Simulation summary

Compound	Space group	Method	PBEsol-calculated K_Reuss at 300 K [GPa]	measured
rhombohedral DyMg₅CuAg₃	R3m	PBEsol, Reuss's bound at 300 K	57.7	-
TbTl	P4/mmm	PBEsol, Reuss's bound at 300 K	58.3	-
orthorhombic Ca₂Pt₃Si₅	Ibam	PBEsol, Reuss's bound at 300 K	126.2	-
rhombohedral YZn₂Ga₆P₈	R-3m	PBEsol, Reuss's bound at 300 K	79.9	-
NbPS	Immm	PBEsol, Reuss's bound at 300 K	148	-
hexagonal lanthanum monoiodide	P6₃/mmc	PBEsol, Reuss's bound at 300 K	48	-
NbP2	C2/m	PBEsol, Reuss's bound at 300 K	161	-
cubic CaSn₃	Pm-3m	PBEsol, Reuss's bound at 300 K	46.8	-
rhombohedral HgInSbTe	R3m	PBEsol, Reuss's bound at 300 K	40.7	-
hexagonal ScZrGaN	P6₃mc	PBEsol, Reuss's bound at 300 K	129	-
RbLiS	P4/nmm	PBEsol, Reuss's bound at 300 K	23	-
antiperovskite Ho₃AlC	-	PBEsol, Reuss's bound at 300 K	84	-
rock salt titanium carbide	-	PBEsol, Reuss's bound at 300 K	258.8	bulk modulus 240 GPa
LaCu6P2	P4/mmm	PBEsol, Reuss's bound at 300 K	111	-
NaCl-type thorium monocarbide	-	PBEsol, Reuss's bound at 300 K	137.9	bulk modulus 125 GPa
trigonal MgTi₂CN₂	P-3m1	PBEsol, Reuss's bound at 300 K	217.3	-
tetragonal K₂AcClF₄	P4/mmm	PBEsol, Reuss's bound at 300 K	26	-
BaB2C4	Ama2	PBEsol, Reuss's bound at 300 K	98.1	-
tetragonal ScRu₂Si₂	I4/mmm	PBEsol, Reuss's bound at 300 K	170	-
trigonal Li₄Ti₁₁B₆O₁₂	P321	PBEsol, Reuss's bound at 300 K	196.2	-
cubic Th₄Os₃	I-43d	PBEsol, Reuss's bound at 300 K	113.9	-
cubic Er₃Sc	Pm-3m	PBEsol, Reuss's bound at 300 K	45	-
tetragonal NbBeB	I4₁md	PBEsol, Reuss's bound at 300 K	230	-
hexagonal Laves phase MgIr₂	-	PBEsol, Reuss's bound at 300 K	210.1	-